{"compound": "Ti4GaAlN2", "space_group": "P-6m2", "method": "RPA@PBEsol", "remark": "doubtful: it includes the strain energy of another functional's geometry", "heat of formation [eV per atom]": -1.2}
{"compound": "Sc2InGaO6", "space_group": "R3", "system": "R3 order with 67% unlike pairs", "method": "r²SCAN", "heat of formation [eV per atom]": -2.8}
{"compound": "Hf2Ga3", "space_group": "Cmcm", "method": "r²SCAN", "remark": "doubtful: it includes the strain energy of another functional's geometry", "heat of formation [eV per atom]": -0.5}
{"compound": "Cs2TeCl4Br2", "space_group": "I4/mmm", "method": "PET-MAD-S 1.6 (machine-learned potential)", "heat of formation [eV per atom]": -1.5}